Calculated properties

- product complex (PC) for the ligand exchange TaF$_5$(g) + Ga(CH$_3$)$_3$(g) → Ta(CH$_3$)F$_4$(g) + Ga(CH$_3$)$_2$F(g), singlet state: PW6B95-D3(BJ)//ωB97X-D3(BJ) (remark: not checked against measurements) H(298 K) − ΣH(free reactants, 298 K) -94.7 kJ/mol
- pre-reaction complex of the gas-phase ligand exchange TaHCl$_4$ + AlH$_3$ → TaH$_2$Cl$_3$ + AlH$_2$Cl, singlet state: ωB97M-V//ωB97X-D3(BJ) (remark: not checked against measurements) H(298 K) − ΣH(free reactants, 298 K) -113.9 kJ/mol
- pre-reaction complex of the gas-phase protolysis Nb(CH$_3$)$_3$Cl$_2$ + HCOOH → Nb(HCOO)(CH$_3$)$_3$Cl + HCl, singlet state: ωB97M-V//ωB97X-D3(BJ) (remark: not checked against measurements) H(298 K) − ΣH(free reactants, 298 K) -35.3 kJ/mol
- product complex (PC) for the ligand exchange MoO(CH$_3$)$_3$Cl(g) + Al(CH$_3$)$_3$(g) → MoO(CH$_3$)$_4$(g) + Al(CH$_3$)$_2$Cl(g), singlet state: PW6B95-D3(BJ)//ωB97X-D3(BJ) (ωB97X-V for some structures) (remark: not checked against measurements) H(298 K) − ΣH(free reactants, 298 K) -118.4 kJ/mol
- reactant complex of the gas-phase insertion Ru(CH3)Cp(CO)2 + SiCl2 → Ru(SiCl2CH3)Cp(CO)2, singlet state: PBE0-D3(BJ)//ωB97X-D3(BJ) (remark: not checked against measurements) H(298 K) − ΣH(free reactants, 298 K) -35.0 kJ/mol
- product complex of the gas-phase ligand exchange Sn(N(CH3)2)4 + AlCl3 → Sn(N(CH3)2)3Cl + Al(N(CH3)2)Cl2, singlet state: r2SCAN-D4//ωB97X-D3(BJ) (remark: not checked against measurements) H(298 K) − ΣH(free reactants, 298 K) -233.4 kJ/mol
- pre-reaction complex of the gas-phase protolysis MoO$_2$Cl$_2$ + CH$_3$SH → MoO$_2$(CH$_3$S)Cl + HCl, singlet state: PW6B95-D3(BJ)//ωB97X-D3(BJ) (remark: not checked against measurements) H(298 K) − ΣH(free reactants, 298 K) -32.9 kJ/mol
- pre-reaction complex of the gas-phase protolysis SiF$_4$ + HN(CH$_3$)$_2$ → SiF$_3$N(CH$_3$)$_2$ + HF, singlet state: PBE0-D3(BJ)//ωB97X-D3(BJ) (remark: not checked against measurements) H(298 K) − ΣH(free reactants, 298 K) -53.7 kJ/mol
- pre-reaction complex of the gas-phase ligand exchange Al(C$_2$H$_5$)$_3$ + SiCl(CH$_3$)$_3$ → Al(C$_2$H$_5$)$_2$Cl + Si(CH$_2$CH$_3$)(CH$_3$)$_3$, singlet state: PBE0-D3(BJ)//ωB97X-D3(BJ) (remark: not checked against measurements) H(298 K) − ΣH(free reactants, 298 K) -41.1 kJ/mol
- product complex (PC) for the ligand exchange Rh(CH$_3$)Cl$_2$(g) + Al(CH$_3$)$_3$(g) → Rh(CH$_3$)$_2$Cl(g) + Al(CH$_3$)$_2$Cl(g), triplet electronic state: r2SCAN-D4//ωB97X-D3(BJ) (remark: not checked against measurements) H(298 K) − ΣH(free reactants, 298 K) -196.6 kJ/mol
- the reactant complex of the gas-phase ligand exchange Sc(CH3)Br2 + Al(CH3)3 → Sc(CH3)2Br + Al(CH3)2Br, singlet: PBE0-D3(BJ)//ωB97X-D3(BJ) (remark: not checked against measurements) H(298 K) − ΣH(free reactants, 298 K) -173.1 kJ/mol
- reactant complex of the gas-phase ligand exchange Ru(CH3)Cp(CO)2 + Zn(C2H5)2 → Ru(C2H5)Cp(CO)2 + Zn(C2H5)(CH3), singlet state: PW6B95-D3(BJ)//ωB97X-D3(BJ) (remark: not checked against measurements) H(298 K) − ΣH(free reactants, 298 K) -21.8 kJ/mol
- product-side complex along the gas-phase abstraction path from Nb(CH$_3$)$_3$Cl$_2$ + OH to Nb(CH$_2$)(CH$_3$)$_2$Cl$_2$ + H$_2$O, total electron spin 1/2: PBE0-D3(BJ)//ωB97X-D3(BJ) (remark: not checked against measurements) H(298 K) − ΣH(free reactants, 298 K) -93.1 kJ/mol
- product complex (PC) for InF$_3$ + HBr → InBrF$_2$ + HF (protolysis, gas phase), singlet state: PW6B95-D3(BJ)//ωB97X-D3(BJ) (remark: not checked against measurements) H(298 K) − ΣH(free reactants, 298 K) -137.0 kJ/mol
- intermediate of the gas-phase ligand exchange Rh(Me-amd)(CO)2 + SiH3N(CH3)2 → Rh(N(CH3)2)(CO)2 + SiH3N(C(CH3)(NCH3))(CH3), singlet, with both the old and the new bonds; Me-amd: N,N'-dimethylacetamidinate: r2SCAN-D4//ωB97X-D3(BJ) (remark: not checked against measurements) H(298 K) − ΣH(free reactants, 298 K) -10.3 kJ/mol
- product complex (PC) for the ligand exchange GeCl$_3$CH$_2$CH$_3$(g) + Zn(C$_2$H$_5$)$_2$(g) → GeCl$_2$(CH$_2$CH$_3$)$_2$(g) + Zn(C$_2$H$_5$)Cl(g), singlet state: ωB97M-V//ωB97X-D3(BJ) (remark: not checked against measurements) H(298 K) − ΣH(free reactants, 298 K) -136.2 kJ/mol
- pre-reaction complex of the gas-phase ligand exchange BH$_2$Br + AlH$_3$ → BH$_3$ + AlH$_2$Br, singlet state: ωB97M-V//ωB97X-D3(BJ) (remark: not checked against measurements) H(298 K) − ΣH(free reactants, 298 K) -123.7 kJ/mol
- pre-reaction complex of the gas-phase protolysis Ni(OH)Cl + H$_2$O → Ni(OH)$_2$ + HCl, triplet electronic state: PW6B95-D3(BJ)//ωB97X-D3(BJ) (remark: not checked against measurements) H(298 K) − ΣH(free reactants, 298 K) -69.8 kJ/mol
- pre-reaction complex of the gas-phase oxidative addition NiCl$_2$ + SiH$_2$Cl$_2$ → Ni(SiH$_2$Cl)Cl$_3$, triplet electronic state: r2SCAN-D4//ωB97X-D3(BJ) (remark: not checked against measurements) H(298 K) − ΣH(free reactants, 298 K) -38.3 kJ/mol
- pre-reaction complex of the gas-phase ligand exchange SnH(CH$_3$)$_3$ + BH$_3$ → SnH$_2$(CH$_3$)$_2$ + BH$_2$CH$_3$, singlet state: ωB97M-V//ωB97X-D3(BJ) (remark: not checked against measurements) H(298 K) − ΣH(free reactants, 298 K) -73.4 kJ/mol
- product complex (PC) for the ligand exchange GaHF$_2$(g) + BH$_3$(g) → GaH$_2$F(g) + BH$_2$F(g), singlet state: ωB97M-V//ωB97X-D3(BJ) (remark: not checked against measurements) H(298 K) − ΣH(free reactants, 298 K) -150.0 kJ/mol
- the product complex of the gas-phase silylation Ni(EtCp)2 + SiH4 → Ni(EtCp)(SiH3) + EtCpH, triplet; EtCpH: 1-ethylcyclopentadiene: PBE0-D3(BJ)//ωB97X-D3(BJ) (remark: not checked against measurements) H(298 K) − ΣH(free reactants, 298 K) 84.7 kJ/mol
- pre-reaction complex of the gas-phase protolysis Ga(C$_2$H$_5$)(OH)$_2$ + H$_2$O → Ga(OH)$_3$ + C$_2$H$_6$, singlet state: ωB97M-V//ωB97X-D3(BJ) (remark: not checked against measurements) H(298 K) − ΣH(free reactants, 298 K) -58.4 kJ/mol
- reactant complex of the gas-phase reaction MoCp2 + SiF(OH)(OSiH3)2 → MoH(OSiF(OSiH3)2)Cp2, triplet; second reactant: a molecular model of a silanol beside a fluoride; surface modeled: silica: PW6B95-D3(BJ)//ωB97X-D3(BJ) (remark: not checked against measurements) H(298 K) − ΣH(free reactants, 298 K) -42.0 kJ/mol
- the reactant complex of the gas-phase ligand exchange Cu(dmap)2 + Al(CH3)2Cl → Cu(dmap)Cl + Al(dmap)(CH3)2, doublet; dmap: 1-dimethylamino-2-propoxide: PW6B95-D3(BJ)//ωB97X-D3(BJ) (remark: not checked against measurements) H(298 K) − ΣH(free reactants, 298 K) -195.2 kJ/mol
- the product complex of the gas-phase ligand exchange Al(CH3)F2 + Al(CH3)3 → Al(CH3)2F + Al(CH3)2F, singlet: ωB97M-V//ωB97X-D3(BJ) (remark: not checked against measurements) H(298 K) − ΣH(free reactants, 298 K) -197.5 kJ/mol
- product complex (PC) for the ligand exchange AlH$_2$F(g) + SiH$_4$(g) → AlH$_3$(g) + SiH$_3$F(g), singlet state: ωB97M-V//ωB97X-D3(BJ) (remark: not checked against measurements) H(298 K) − ΣH(free reactants, 298 K) 22.7 kJ/mol
- pre-reaction complex of the gas-phase protolysis NiCl$_2$ + H$_2$O$_2$ → Ni(OOH)Cl + HCl, triplet electronic state: r2SCAN-D4//ωB97X-D3(BJ) (remark: not checked against measurements) H(298 K) − ΣH(free reactants, 298 K) -80.0 kJ/mol
- product complex (PC) for RuH(O)F$_3$ + H$_2$ → RuH$_2$(O)F$_2$ + HF (protolysis, gas phase), singlet state: ωB97M-V//ωB97X-D3(BJ) (remark: not checked against measurements; a species has a lower, rearranged form) H(298 K) − ΣH(free reactants, 298 K) -83.1 kJ/mol
- the reactant complex of the gas-phase protolysis WOCl4 + PH3 → WO(PH2)Cl3 + HCl, singlet: PBE0-D3(BJ)//ωB97X-D3(BJ) (remark: not checked against measurements) H(298 K) − ΣH(free reactants, 298 K) -46.8 kJ/mol
- reactant complex of the gas-phase insertion Ti(CH3)2Cp2 + SiCl2 → Ti(SiCl2CH3)(CH3)Cp2, singlet state: PW6B95-D3(BJ)//ωB97X-D3(BJ) (remark: not checked against measurements) H(298 K) − ΣH(free reactants, 298 K) -43.8 kJ/mol
- intermediate of the gas-phase oxidative addition Ru(acac)2(CO) + HI → RuH(acac)2I(CO), singlet, with both the old and the new bonds; acac: acetylacetonate: PBE0-D3(BJ)//ωB97X-D3(BJ) (remark: not checked against measurements) H(298 K) − ΣH(free reactants, 298 K) -41.9 kJ/mol